crystal & space group & case & functional & electron affinity (EA) [eV] \\
\hline
BiRhS & P213, #198 & (110)-oriented surface, terminated by S over Rh, from the bulk band edges & DFT-r2SCAN & 4.4 \\
O3Sn2Sr & Pcca, #54 & (010)-oriented surface, terminated by 2 Sn over 3 O, from the bulk band edges & r2SCAN+rVV10 & 3.4 \\
kyanite-type Al2GeO5 & - & (010)-oriented surface, terminated by Al2O4 over AlGe2O4, from the bulk band edges & DFT-r2SCAN & 2.5 \\
AgTe2Y & P3m1, #156 & (10-12)-oriented surface, terminated by Te over Y, from the bulk band edges & r2SCAN+rVV10 & 3.8 \\